First-principles data

- trigonal FeZnAgF6 (P-31c, #163), at a temperature of 300 K: r²SCAN+U median free path (heat carriers) 6.1 nm, median speed (heat carriers) 1.8 km/s, median lifetime (heat carriers) 3.4 ps
- orthorhombic Mg$_{2}$TiSiN$_{4}$ (Pmn2$_{1}$), at 300 K: r2SCAN meta-GGA median free path (heat carriers) 150 nm, median speed (heat carriers) 4.8 km/s, median lifetime (heat carriers) 30 ps
- Na2HgO2 (I4/mmm), at 600 K: r2SCAN meta-GGA median free path (heat carriers) 11 nm, median speed (heat carriers) 2.1 km/s, median lifetime (heat carriers) 4.8 ps
- MnInGaO4 (Imma), at 300 K: r²SCAN+U median free path (heat carriers) 170 nm, median speed (heat carriers) 3.3 km/s, median lifetime (heat carriers) 44 ps
- ScAlTeO6 (P-31c), at 300 K: r2SCAN meta-GGA median free path (heat carriers) 47 nm, median speed (heat carriers) 4.0 km/s, median lifetime (heat carriers) 11 ps
- orthorhombic CoRu (Pmma), at 600 K: r2SCAN meta-GGA median free path (heat carriers) 8.0 nm, median speed (heat carriers) 2.2 km/s, median lifetime (heat carriers) 4.1 ps
- demicheleite-(Br) (BiSBr) (Pnma), at 300 K: r²SCAN+rVV10 median free path (heat carriers) 9.9 nm, median speed (heat carriers) 1.4 km/s, median lifetime (heat carriers) 7.9 ps
- rhombohedral Ba$_{2}$MgB$_{6}$O$_{12}$ (R$\bar{3}$), at 600 K: r2SCAN meta-GGA median free path (heat carriers) 14 nm, median speed (heat carriers) 3.1 km/s, median lifetime (heat carriers) 3.2 ps